Simulation summary

Ra2LaRuO6 (Fm-3m) by hybrid DFT (HSE06) (remark: not the ground state) -> net magnetic moment μ 0.30 Bohr magnetons per atom
CaHgNi4 intermetallic (#216) by OFR2 -> net magnetic moment μ 0.05 Bohr magnetons per atom
MnCo2Pd (P4mm) by DFT (PBEsol) -> net magnetic moment μ 1.82 Bohr magnetons per atom
TiAg3 intermetallic (#194), (0001) plane strained biaxially by -1% by optB88-vdW -> net magnetic moment μ 0.27 Bohr magnetons per atom
Heusler TiCo2Al (#225), +2% [110] uniaxial strain, lateral dimensions fixed by vdW-DF-cx -> net magnetic moment μ 0.24 Bohr magnetons per atom; vs experiment: unstrained TiCo2Al (L2_1 Heusler, Fm-3m): saturation moment per atom = 0.185 μB
calcium gold manganese silicide CaAuMnSi2 (#119) by hybrid DFT (HSE06) -> net magnetic moment μ 0.84 Bohr magnetons per atom
FePt2Ni intermetallic (#123), -1.5% uniaxial deformation along [001] by DFT (r2SCAN) -> net magnetic moment μ 1.29 Bohr magnetons per atom
nickel indium fluoride Ni2InF8 (#12) by hybrid DFT (HSE06) (remark: not the ground state) -> net magnetic moment μ 0.27 Bohr magnetons per atom
cobalt manganese nickel boride Co2MnNiB2 (#42) by DFT (PBEsol) -> net magnetic moment μ 0.77 Bohr magnetons per atom
vanadium nickel antimonide VNiSb (#216), pressurized to 2.5 GPa by MS-PBEl -> net magnetic moment μ 0.67 Bohr magnetons per atom
MnNi3Ga2 intermetallic (#164), (0001) plane strained biaxially by -0.75% by hybrid DFT (HSE06) -> net magnetic moment μ 1.03 Bohr magnetons per atom
FeAl2 intermetallic (#69) by HISS -> net magnetic moment μ 0.00 Bohr magnetons per atom
FeGeO3 (#51) by rVV10 -> net magnetic moment μ 0.81 Bohr magnetons per atom
Sc3Zr2TiCo6 intermetallic (#65) by TM -> net magnetic moment μ 0.30 Bohr magnetons per atom
nickel silver nitride Ni3AgN (#221), (001) plane strained biaxially by +3% by TM -> net magnetic moment μ 0.17 Bohr magnetons per atom
Ti3Mg2 intermetallic (#166), (0001) plane strained biaxially by -2.4% by LDA (VWN) -> net magnetic moment μ 0.29 Bohr magnetons per atom
lithium uranium oxide Li3UO4 (#139), +3% uniaxial deformation along [100] by hybrid DFT (HSE06) -> net magnetic moment μ 0.12 Bohr magnetons per atom
LaMn2SbAs (#63) by DFT (r2SCAN) -> net magnetic moment μ 1.66 Bohr magnetons per atom
chromium hafnium arsenide CrHfAs2 (#164) by optPBE-vdW -> net magnetic moment μ 0.00 Bohr magnetons per atom
CeScSi (I4/mmm) by PBEsol+SOC -> net magnetic moment μ 0.28 Bohr magnetons per atom
PtNO2F6 (#65) by optPBE-vdW -> net magnetic moment μ 0.10 Bohr magnetons per atom
lithium barium titanium oxide LiBa2TiO6 (#225), cell parameters taken from LiBa2RuO6 by r2SCAN+rVV10 (remark: doubtful: a missing or small moment may come from starting with too little spin, or none) -> net magnetic moment μ 0.00 Bohr magnetons per atom
manganese palladium germanide Mn4Pd4Ge (#139), cell parameters taken from Ag4Pd4Ge by r2SCAN+rVV10 -> net magnetic moment μ 1.95 Bohr magnetons per atom
FePtNi intermetallic (#107), (110) plane strained biaxially by +2.4% by AM05 -> net magnetic moment μ 1.27 Bohr magnetons per atom